{"compound": "La5Pt4AuAl15", "space_group": "I4mm", "method": "r2SCAN", "interband ε2 (0.5 eV)": 52, "interband ε2 (0.75 eV)": 50, "interband ε2 (1 eV)": 34, "interband ε2 (1.25 eV)": 24, "interband ε2 (1.5 eV)": 27, "interband ε2 (2 eV)": 20}
{"compound": "Ag3GeF7", "space_group": "Cm", "method": "r2SCAN + spin-orbit coupling", "valence spin splitting [meV]": 7, "valence spin splitting coefficient α [eV Å]": 0.06, "conduction spin splitting [meV]": 0.00}
{"compound": "LiMgBrCl2", "space_group": "P21/m", "method": "r2SCAN+rVV10", "electron density of states mass [m_e]": 0.39, "effective density of conduction states at 300 K [per cm³]": 6e+18, "distance to the next conduction band [eV]": 0.82, "hole mass [m_e]": 2.7, "hole density of states mass [m_e]": 6.2, "effective density of valence states at 300 K [per cm³]": 3.8e+20}
{"compound": "SnFeRh2", "space_group": "I4/mmm", "method": "r2SCAN", "field gradient Vzz (Rh) [×10²¹ V/m²]": 1.70, "field gradient's asymmetry (Rh)": 0.00, "field gradient Vzz (Fe) [×10²¹ V/m²]": -1.28, "field gradient's asymmetry (Fe)": 0.00, "field gradient Vzz (Sn) [×10²¹ V/m²]": -2.82, "field gradient's asymmetry (Sn)": 0.00}